Computed values

crystal, symmetry, method, shear modulus [GPa], elastic modulus (E) [GPa], Poisson's ratio (μ), crystal density [g cm⁻³], bulk modulus [GPa], universal anisotropy
C6H16N6NiS2, P-1, r²SCAN+rVV10, 8.6, 21.9, 0.27, 1.74, 14.2, 4.2
tetragonal VCr3Rh12, "P4/mmm, no. 123", DFT-r2SCAN, 148, 369, 0.24, 11, 240, 0.42